Computed values

When monoclinic ordered AlP0.6As0.4 (Cm, No. 8) is calculated with PET-OMat-S (machine-learned potential), the enthalpy of formation is -0.57 eV atom⁻¹.
When trigonal GeSc4Te7 (P-3m1, No. 164) is calculated with r2SCAN+rVV10, the enthalpy of formation is -1.15 eV atom⁻¹.
We ran LDA on WMoO4 (Pnc2) (remark: doubtful: it includes the strain energy of another functional's geometry) and found that its enthalpy of formation is -2.31 eV atom⁻¹.
We ran PBE on Mg5HgO6 (C2/m) and found that its enthalpy of formation is -2.20 eV atom⁻¹.
When monoclinic LaLuO6Sc2 (Pm, No. 6) is calculated with PBE (remark: doubtful: it includes the strain energy of another functional's geometry), the enthalpy of formation is -3.36 eV atom⁻¹.
We ran r2SCAN+D3(BJ) on monoclinic Al2Cd3O8Sn (Cm, No. 8) (remark: doubtful: it includes the strain energy of another functional's geometry) and found that its enthalpy of formation is -2.06 eV atom⁻¹.
When tetragonal GaHfZn2 (P4/mmm, No. 123) is calculated with r²SCAN, the enthalpy of formation is -0.38 eV atom⁻¹.
When tetragonal Ba3O9SnTi2 (P4/mmm, No. 123) is calculated with PBE, the enthalpy of formation is -2.81 eV atom⁻¹.
We ran PBEsol on orthorhombic CoGePt5Si2 (Amm2, No. 38) and found that its enthalpy of formation is -0.53 eV atom⁻¹.
When cubic Eu3Ga2Ni6 (Im-3m, No. 229) is calculated with PBE+U, the enthalpy of formation is -0.26 eV atom⁻¹.
When orthorhombic Ge2TiV (Pmmm, No. 47) is calculated with r²SCAN, the enthalpy of formation is -0.28 eV atom⁻¹.
We ran LDA on Ge2InSbTe5 (R3m) (remark: doubtful: it includes the strain energy of another functional's geometry) and found that its enthalpy of formation is -0.13 eV atom⁻¹.